Computed values

tetragonal Ca3Hg2 [P4/mbm, No. 127] / r2SCAN+rVV10 / G 12 GPa / modulus of elasticity 32 GPa
rhombohedral La2AgAl3 [R-3m, No. 166] / r2SCAN / volume per atom 22.3 Å^3/atom
orthorhombic BaPd2In [Pnma, No. 62] / r2SCAN / total magnetic moment per atom 0.00 μB per atom
α-YC2 / r2SCAN / mass density 4.49 g/cc / cohesive energy Ec 6.81 eV atom⁻¹ / D(EF) 0.247 per eV per atom [lab value: density 4.53 g/cm³ (tetragonal, theoretical), cohesive energy 6.81 eV per atom (tetragonal, atomization energy from thermochemical data at 298 K)]
orthorhombic CsTaWO6 [Imma, No. 74] / r2SCAN / total magnetic moment per atom 0.00 μB per atom
rhombohedral Cu4TiTe4 [R3m, No. 160] / r2SCAN / G 24 GPa / modulus of elasticity 61 GPa
rhombohedral ScOsP [R3, No. 146] / r2SCAN / ΔHf -1.09 eV atom⁻¹
AuCu3-type YTl3 [Pm-3m] / r2SCAN / total magnetic moment per atom 0.00 μB per atom
PdSb2 [Pa-3], (100) surface / r2SCAN / meta-GGA (r2SCAN) adsorption energy for *O 1.02 eV / CO adsorption energy using the regularized-restored SCAN (r²SCAN) functional -0.44 eV / atomic oxygen adsorption energy minus CO adsorption energy from the r²SCAN meta-GGA 1.456 eV
Ti2AgBe2 [P4/mbm], (211) surface / r2SCAN / γ_surf 2.27 J m⁻²
orthorhombic Ca2LaGa4 [Immm, No. 71], (001) slab / RPBE / DFT-RPBE adsorption energy E_ads of N -0.09 eV
A15 Nb3Sn [Pm-3n, No. 223], (110) slab / r2SCAN+rVV10 / γ_surf 2.38 J m⁻²
orthorhombic WPt2 [Immm, No. 71], (110) slab / RPBE / DFT-RPBE adsorption energy E_ads of H -0.33 eV / CH3 adsorption energy (RPBE) 0.76 eV / RPBE adsorption energy difference ΔE_H − ΔE_CH3 -1.10 eV
rhombohedral Sr3Au2 [R-3, No. 148] / r2SCAN / surface energy γ of the lowest-energy face in its most stable termination 0.39 J m⁻² / work function Φ for the most stable facet and termination 2.58 eV
orthorhombic Y2CuTe [Cmcm, No. 63], (010) slab, sites: 1 / RPA, on RPBE's structures / ΔE_ads of CO at the RPA level -0.45 eV
tetragonal TbBiV2O8 [I-4m2, No. 119] / HSE06 / mass density 5.98 g/cc / formation energy ΔEcp relative to the most competing phases 4 meV atom⁻¹
rhombohedral La7Y24SnO48 [R-3, No. 148] / HSE06 / ΔHf -3.57 eV atom⁻¹
trigonal Ta3TeI3Br4 [P3m1, No. 156] / rev-vdW-DF2 / mass density 7.08 g/cc / formation energy ΔEcp relative to the most competing phases 12 meV atom⁻¹
orthorhombic Pd3Ag5 [Cmmm, No. 65] / r2SCAN / G 38 GPa / modulus of elasticity 103 GPa
tetragonal LiNd5S8 [I-4, No. 82] / HSE06 (remark: 4f levels left out) / theoretical direct band gap 2.69 eV / theoretical Eg (with SOC) 2.61 eV
cubic LuTaRu2 [Fm-3m, No. 225] / r2SCAN / mass density 13.89 g/cc / formation energy ΔEcp relative to the most competing phases 44 meV atom⁻¹ / cohesive energy Ec 6.76 eV atom⁻¹ / D(EF) 0.11 per eV per atom
orthorhombic Sr2Cu9Al [Cmmm, No. 65] / r2SCAN / bulk modulus B0 90 GPa
Sr3Y2Ge3O12 [Ia-3d] / r2SCAN / G 56 GPa / modulus of elasticity 145 GPa
orthorhombic Ca2ScGaO5 [Ima2, No. 46], (010) slab / r2SCAN (remark: may be polar) / γ_surf 2.35 J m⁻²